First-principles data

Compound  Symmetry  Functional  Result
ZrP₂Se₆  R3  r2SCAN+rVV10  elastic tensor component C15 2.6 GPa
K3Pb2NpS6  C2/m  r2SCAN+rVV10  energy above the hull (EAH) 0.0 meV per atom; E_coh per atom 3.99 eV atom⁻¹; crystallographic density Dx 4.89 g/cm³; formation energy E_f calculated with spin–orbit coupling (SOC) -1.261 eV atom⁻¹